- scission of surface-bound CCHCC(O)CH2CH2CC into surface-bound CH2C(O)CCHC and CH2CC on Ir(100): harmonic transition-state theory on r²SCAN+rVV10//rev-vdW-DF2 (remark: the same calculation in rev-vdW-DF2 missed its lab check on barriers) base-10 logarithm of the forward reaction rate constant in s⁻¹ at 200 °C -1.1, base-10 logarithm of the forward reaction rate constant in s⁻¹ at 300 °C 1.6, base-10 logarithm of the forward reaction rate constant in s⁻¹ at 400 °C 3.5, log10 of the reverse reaction rate per site in s⁻¹ at unit coverages and 300 °C -1.7
- the reaction PFO* → PF* + O* on Rh(100): harmonic transition-state theory on optB88-vdW//rev-vdW-DF2 (remark: the same calculation in rev-vdW-DF2 missed its lab check on barriers) base-10 logarithm of the forward reaction rate constant in s⁻¹ at 200 °C 0.3, base-10 logarithm of the forward reaction rate constant in s⁻¹ at 300 °C 2.5, base-10 logarithm of the forward reaction rate constant in s⁻¹ at 400 °C 4.0, log10 of the reverse reaction rate per site in s⁻¹ at unit coverages and 300 °C -0.7
- acac loss from adsorbed Ru(acac)2(CO)2, giving Ru(acac)(CO)2* and acac*, over Ru(0001) at a precoverage of 5.0 H atoms per nm², 1.59 nm² cell, acac: acetylacetonate: harmonic transition-state theory on r²SCAN+rVV10//rev-vdW-DF2 (remark: the same calculation in rev-vdW-DF2 missed its lab check on clean surfaces' barriers; the search may have missed a lower arrangement of the layer; DFT didn't follow the whole path; may be too fast, as any rise to the separated fragments isn't counted) base-10 logarithm of the forward reaction rate constant in s⁻¹ at 200 °C 6.0, base-10 logarithm of the forward reaction rate constant in s⁻¹ at 300 °C 7.3, base-10 logarithm of the forward reaction rate constant in s⁻¹ at 400 °C 8.2, log10 of the reactive sticking coefficient at 300 °C, neglecting site blocking by the layer 0.0
- reaction Cu(P(CH3)3)* → Cu* + P(CH3)3* on Al/Cu-terminated θ-CuAl2(101): harmonic transition-state theory on r²SCAN+rVV10//rev-vdW-DF2 (remark: the same calculation in rev-vdW-DF2 missed its lab check on barriers) base-10 logarithm of the forward reaction rate constant in s⁻¹ at 200 °C 4.6, base-10 logarithm of the forward reaction rate constant in s⁻¹ at 300 °C 6.0, base-10 logarithm of the forward reaction rate constant in s⁻¹ at 400 °C 7.0, log10 of the reverse reaction rate per site in s⁻¹ at unit coverages and 300 °C 8.5
- reaction Ru(C6H6)(chd)* → Ru(C6H6)* + chd* on Al-terminated RuAl(100) precovered with 22.3 Ru per nm², 1.61 nm² cell, chd: 1,3-cyclohexadiene: harmonic transition-state theory on optB88-vdW//rev-vdW-DF2 (remark: the same calculation in rev-vdW-DF2 missed its lab check on clean surfaces' barriers; the surface itself rearranges; an adsorbate's ring lies on the surface, and has nearly left its metal; it may split as it lands; the search may have missed a lower arrangement of the layer; no saddle, and the path may rise further; may be too fast, as any rise to the separated fragments isn't counted) base-10 logarithm of the forward reaction rate constant in s⁻¹ at 200 °C -4.6, base-10 logarithm of the forward reaction rate constant in s⁻¹ at 300 °C -1.4, base-10 logarithm of the forward reaction rate constant in s⁻¹ at 400 °C 0.8
- reaction Cu(hfac)2* → Cu(hfac)* + hfac* on Al/Cu-terminated η2-CuAl(001) (axes b < c < a), hfac: hexafluoroacetylacetonate: harmonic transition-state theory on optB88-vdW//rev-vdW-DF2 (remark: the same calculation in rev-vdW-DF2 missed its lab check on barriers; it probably has a faster way to split; an earlier saddle may be higher) base-10 logarithm of the forward reaction rate constant in s⁻¹ at 200 °C 10.7, base-10 logarithm of the forward reaction rate constant in s⁻¹ at 300 °C 11.1, base-10 logarithm of the forward reaction rate constant in s⁻¹ at 400 °C 11.3, log10 of the reverse reaction rate per site in s⁻¹ at unit coverages and 300 °C -1.9, log10 of the reactive sticking coefficient at 300 °C 0.0
- the reaction Ni(Me-amd)2* → Ni(CH3NC(CH3)NCH2)(Me-amd)* + H* on Al/Ni-terminated NiAl(110) precovered with 2.4 Me-amd per nm², 1.64 nm² cell, Me-amd: N,N'-dimethylacetamidinate: harmonic transition-state theory on optB88-vdW//rev-vdW-DF2 (remark: the same calculation in rev-vdW-DF2 missed its lab check on clean surfaces' barriers; an adsorbed state may be short-lived; may be too fast, as any rise to the separated fragments isn't counted) base-10 logarithm of the forward reaction rate constant in s⁻¹ at 200 °C -0.3, base-10 logarithm of the forward reaction rate constant in s⁻¹ at 300 °C 2.0, base-10 logarithm of the forward reaction rate constant in s⁻¹ at 400 °C 3.6
- NH3(a) → NH2(a) + H(a) on the Al-terminated (10-11) face of Ni2Al3: harmonic transition-state theory on rev-vdW-DF2 (remark: this method missed its lab check on barriers) base-10 logarithm of the forward reaction rate constant in s⁻¹ at 200 °C 5.5, base-10 logarithm of the forward reaction rate constant in s⁻¹ at 300 °C 6.7, base-10 logarithm of the forward reaction rate constant in s⁻¹ at 400 °C 7.5, log10 of the reverse reaction rate per site in s⁻¹ at unit coverages and 300 °C -1.7, log10 of the reactive sticking coefficient at 300 °C -0.1
- reaction SiH3CH3* → SiH2CH3* + H* on Si-terminated IrSi(011) (axes b < a < c) precovered with 4.4 PF3 per nm², 1.57 nm² of surface per periodic cell: harmonic transition-state theory on RPBE//rev-vdW-DF2 (remark: the reactant is unbound in this method, so this means little) base-10 logarithm of the forward reaction rate constant in s⁻¹ at 200 °C 1.9, base-10 logarithm of the forward reaction rate constant in s⁻¹ at 300 °C 3.4, base-10 logarithm of the forward reaction rate constant in s⁻¹ at 400 °C 4.5
- reaction Hf(N(CH3)2)3(NH3)(Cp)* → Hf(N(CH3)2)3(NH2)(Cp)* + H* on Hf/N-terminated HfN(100): harmonic transition-state theory on rev-vdW-DF2 (remark: this method missed its lab check on barriers; a much lower path may exist) base-10 logarithm of the forward reaction rate constant in s⁻¹ at 200 °C -3.4, base-10 logarithm of the forward reaction rate constant in s⁻¹ at 300 °C -0.7, base-10 logarithm of the forward reaction rate constant in s⁻¹ at 400 °C 1.2, log10 of the reverse reaction rate per site in s⁻¹ at unit coverages and 300 °C -15.0
- elementary step (CH3)2NNH2* → N(CH3)2* + NH2* over Mo(110) in the presence of 1.8 preadsorbed CH2CHCHCH2 species per nm², 1.12 nm² of surface per periodic cell: harmonic transition-state theory on r²SCAN+rVV10//rev-vdW-DF2 (remark: the same calculation in rev-vdW-DF2 missed its lab check on clean surfaces' barriers; the layer has a lower arrangement that the search missed; may be too fast, as any rise to the separated fragments isn't counted) base-10 logarithm of the forward reaction rate constant in s⁻¹ at 200 °C 11.2, base-10 logarithm of the forward reaction rate constant in s⁻¹ at 300 °C 11.7, base-10 logarithm of the forward reaction rate constant in s⁻¹ at 400 °C 12.0
- the reaction Si2Cl6* → 2 SiCl3* on Si/Ti-terminated C54-TiSi2(131) (axes a < b < c): harmonic transition-state theory on r²SCAN+rVV10//rev-vdW-DF2 (remark: the same calculation in rev-vdW-DF2 missed its lab check on barriers; the path may rise further; only an estimate, as no saddle converged) base-10 logarithm of the forward reaction rate constant in s⁻¹ at 200 °C 7.4, base-10 logarithm of the forward reaction rate constant in s⁻¹ at 300 °C 8.3, base-10 logarithm of the forward reaction rate constant in s⁻¹ at 400 °C 9.0, log10 of the reverse reaction rate per site in s⁻¹ at unit coverages and 300 °C -16.8, log10 of the reactive sticking coefficient at 300 °C 0.0
- reaction CoCp(CO)2* → Co(cyclo[CCHCHCHCH])(CO)2* + H* on Co/Si-terminated CoSi(100) precovered with 15.4 H per nm², 1.56 nm² of surface per periodic cell: harmonic transition-state theory on optB88-vdW//rev-vdW-DF2 (remark: the same calculation in rev-vdW-DF2 missed its lab check on clean surfaces' barriers; the barrier may be too high, as the path starts above the reactants' lowest state; may be too fast, as any rise to the separated fragments isn't counted) base-10 logarithm of the forward reaction rate constant in s⁻¹ at 200 °C 5.8, base-10 logarithm of the forward reaction rate constant in s⁻¹ at 300 °C 7.0, base-10 logarithm of the forward reaction rate constant in s⁻¹ at 400 °C 7.8, log10 of the reactive sticking coefficient at 300 °C, neglecting site blocking by the layer -0.1
- reaction Zr(CH3O)(MeCp)2(CH3)* + H* → Zr(CH3O)(MeCp)(CH3)* + MeCpH* on Al-terminated D023-ZrAl3(110), MeCpH: 1-methylcyclopentadiene: harmonic transition-state theory on r²SCAN+rVV10//rev-vdW-DF2 (remark: the same calculation in rev-vdW-DF2 missed its lab check on barriers; the path may rise further; only an estimate, as no saddle converged) common logarithm of the rate constant of the forward reaction in s⁻¹ per site, at 200 °C and unit coverages -3.4, common logarithm of the rate constant of the forward reaction in s⁻¹ per site, at 300 °C and unit coverages -0.4, common logarithm of the rate constant of the forward reaction in s⁻¹ per site, at 400 °C and unit coverages 1.6, log10 of the reverse reaction rate per site in s⁻¹ at unit coverages and 300 °C -2.9
- surface reaction Si2H6(ads) → 2 SiH3(ads) on Si-terminated CoSi2(111) with 6.3 CH2CHCH2 per nm² coadsorbed, 1.12 nm² of surface per periodic cell: harmonic transition-state theory on optB88-vdW//rev-vdW-DF2 (remark: the same calculation in rev-vdW-DF2 missed its lab check on clean surfaces' barriers; the surface itself rearranges; the search may have missed a lower arrangement of the layer; no saddle, and the path may rise further) base-10 logarithm of the forward reaction rate constant in s⁻¹ at 200 °C -15.6, base-10 logarithm of the forward reaction rate constant in s⁻¹ at 300 °C -10.3, base-10 logarithm of the forward reaction rate constant in s⁻¹ at 400 °C -6.7, log10 of the reactive sticking coefficient at 300 °C, neglecting site blocking by the layer -20.9